Calculations on PtPd3Mn4 (I4/mmm, no. 139) ([100] axis strained uniaxially by -3.6%) with PBEsol+DMFT yield a calculated VBM–CBM gap of 0.00 eV.

With r²SCAN, we obtain for HfPtAl (P63/mmc, no. 194) (remark: without LO-TO splitting) a highest optical phonon frequency at Γ of 349 cm⁻¹.

Calculations on Pd2GeSb (Pmc21, no. 26) with SOGGA11 yield a calculated VBM–CBM gap of 0.00 eV.

With HSE06, we obtain for CaBi2 (Cmcm) a ΔH_f of -0.59 eV atom⁻¹.

Calculations on α-cristobalite silicon dioxide (P41212, no. 92) (biaxially strained by +1% in the (110) plane) with DD-r2SCANH yield a calculated VBM–CBM gap of 10.48 eV. Experimentally, unstrained SiO2 (quartz, P3121) has a band gap of 9.0 eV (approximate).

Calculations on ScHOSe (P21/m, no. 11) with HISS yield a calculated VBM–CBM gap of 2.72 eV.

With PBEsol, we obtain for HfZr2TiO8 (I-42m, no. 121) (biaxially strained by +1% in the (001) plane) (remark: without LO-TO splitting) a highest optical phonon frequency at Γ of 720 cm⁻¹.

Calculations on ScCd2 (P6/mmm, no. 191) (in the ScZn2 lattice) with WC+SOC yield a density of states within about 0.2 eV of the Fermi energy of 0.715 states/eV per atom and a mean magnitude of the group velocity on the Fermi surface of 4.542 10⁵ m/s.

Calculations on SrCuAs (P63/mmc, no. 194) with TM yield a density of states within about 0.2 eV of the Fermi energy of 0.105 states/eV per atom.

Calculations on MgHfIrGa (F-43m) with PBEsol+D3(BJ)-ATM yield a directionally averaged hole effective mass (harmonic mean) of 0.540 m_0, an isotropic shear modulus μ (Hill approximation) of 59.21 GPa, a Young's modulus E in the Hill approximation of 158.9 GPa, a C11 of 193.0 GPa and a C12 of 154.7 GPa.

With r²SCAN, we obtain for C (carbon) (Fd-3m, no. 227) (biaxially strained by -1.5% in the (110) plane) a static dielectric constant κ of 5.7. When unstrained C (cubic, Fd-3m) is measured, the static permittivity is 5.7.

Calculations on Zn3SSeTe (Imm2) with HSE06 yield a calculated minimum direct band gap of 2.118 eV.